First-principles data

Within r2SCAN meta-GGA, Pt₃CuAu₂ (No. 164) is found to have a density of states at the Fermi level with spin-orbit coupling of 0.48 per eV per atom.
Within r2SCAN meta-GGA, HfMn4Ga (F-43m) is found to have a density of states at the Fermi level with spin-orbit coupling of 0.57 per eV per atom.
Within r2SCAN meta-GGA, IrPd₂Zn₈ (No. 71) is found to have a density of states at the Fermi level with spin-orbit coupling of 0.29 per eV per atom.
HfNbB₂ (No. 38) was studied in r2SCAN meta-GGA, where its density of states at the Fermi level with spin-orbit coupling equals 0.33 per eV per atom and its spin-orbit-corrected cohesive energy E_coh equals 7.02 eV/atom.
Pa2Pu3ZrN6 (C2/m) was studied in r2SCAN meta-GGA, where its density of states at the Fermi level with spin-orbit coupling equals 0.44 per eV per atom.
Ti₄FeIr (No. 123) was studied in r2SCAN meta-GGA, where its density of states at the Fermi level with spin-orbit coupling equals 0.71 per eV per atom and its spin-orbit-corrected cohesive energy E_coh equals 5.35 eV/atom.
Within r2SCAN meta-GGA, Sc₄SbSe₂S (No. 10) is found to have a density of states at the Fermi level with spin-orbit coupling of 0.50 per eV per atom.
Y₂Ru₃Ir (No. 194) was studied in r2SCAN meta-GGA, where its density of states at the Fermi level with spin-orbit coupling equals 0.84 per eV per atom and its spin-orbit-corrected cohesive energy E_coh equals 5.96 eV/atom.